| compound | symmetry | case | functional | remark | result |
|---|---|---|---|---|---|
| Fe<sub>2</sub>OTe | P2<sub>1</sub>/m | - | GGA-PBE | - | DOS near E<sub>F</sub> (about ±0.2 eV) 0.704 states/eV per atom; spin polarization near the Fermi level -72.80 %; largest on-site spin moment 3.156 Bohr magnetons |
| hcp Tc | P6<sub>3</sub>/mmc | - | vdW-DF-C09 | - | DOS near E<sub>F</sub> (about ±0.2 eV) 1.014 states/eV per atom; average v<sub>F</sub> 5.393 10⁵ m/s; Drude ħω_p (rms average over x, y and z) 8.370 eV; ω<sub>p</sub> (basal plane) 7.788 eV; c-axis unscreened plasma energy 9.425 eV; ρ<sub>0λ</sub> averaged over transport directions 4.792 10⁻¹⁶ Ω m² |
| Sn<sub>2</sub>AuPd<sub>2</sub>Ag | P3m1 | - | MS2 | - | DOS near E<sub>F</sub> (about ±0.2 eV) 0.298 states/eV per atom |
| CoOsSb<sub>4</sub> | P2/m | - | DFT-LDA | doubtful | DOS near E<sub>F</sub> (about ±0.2 eV) 0.174 states/eV per atom |
| SnTe | Pnma | - | DFT-LDA | - | DOS near E<sub>F</sub> (about ±0.2 eV) 0.027 states/eV per atom |
| SnHfSe<sub>2</sub>Te<sub>2</sub> | Pm | +2.4% (100) biaxial strain | rev-vdW-DF2 | - | DOS near E<sub>F</sub> (about ±0.2 eV) 0.390 states/eV per atom; average in-plane stress (σ<sub>xx</sub> + σ<sub>yy</sub>)/2 (tensile > 0) 1.500 GPa |
| LuNbS4 | I-4m2 | - | PW91 | - | DOS near E<sub>F</sub> (about ±0.2 eV) 0.137 states/eV per atom |
| Al<sub>2</sub>NiPt | Pmn2<sub>1</sub> | -3% biaxial strain in (100), no Poisson relaxation | GGA-PBE | - | DOS near E<sub>F</sub> (about ±0.2 eV) 0.328 states/eV per atom; energy relative to the unstrained structure 25.37 meV per atom; average in-plane stress (σ<sub>xx</sub> + σ<sub>yy</sub>)/2 (tensile > 0) -10.52 GPa |
| WZrSiN | R3m | - | GGA-PBE | - | DOS near E<sub>F</sub> (about ±0.2 eV) 0.610 states/eV per atom; average v<sub>F</sub> 3.547 10⁵ m/s |
| ordered Hf<sub>0.8</sub>Zr<sub>0.2</sub>C | I4/mmm | -1.5% (001) biaxial strain | LDA (VWN) | - | DOS near E<sub>F</sub> (about ±0.2 eV) 0.142 states/eV per atom |
| Ga<sub>3</sub>Pd<sub>4</sub>Si | R3 | - | GGA-PBE | - | DOS near E<sub>F</sub> (about ±0.2 eV) 0.207 states/eV per atom |
| Ti3NiSi4 | Pmm2 | - | DFT-LDA | - | DOS near E<sub>F</sub> (about ±0.2 eV) 0.567 states/eV per atom |